We ran rev-vdW-DF2 on the reaction CCHC* → CHC* + C* on Ru(10-11) and found that its length of the breaking C-C bond at the TS is 1.91 angstrom, its magnitude of the imaginary vibrational wavenumber at the saddle point, slab kept rigid is 308 cm⁻¹, its q_Bader(ads) at the TS is -1.23 e and its ZPE correction to the forward barrier is -0.04 eV.